{"formula": "Ba4MgZnBi4", "sg": "I222", "xc": "HSE06 hybrid DFT", "mixing enthalpy with respect to Ibam Ba2MgBi2 and Ibam Ba2ZnBi2 [meV per atom]": 3.748}